Computed values

* Cs2InCrI6 (110) (Fm-3m), film thickness 8.3 Å: r2SCAN (remark: not the ground state) largest spin moment on one atom 3.214 μB
* La3IrO7 (Cmcm): HSE06 largest spin moment on one atom 1.030 μB
* manganese(II) bromide (MnBr2) (P63mc), two-dimensional structure, 1L nanosheet: rev-vdW-DF2 ionization energy 6.08 eV
* LaZnPO (100) (P4/nmm), film thickness 6.0 Å: BEEF-vdW ionization energy 4.03 eV